NiFeVO5 (C2/c) was studied in PBE+U, where its density equals 4.09 g/cm³.